DFT-r2SCAN predicts that cesium hydrogen sulfide (CsHS) (#11) has a mean Cs-site bond distance (CN = 10) of 3.558 Å.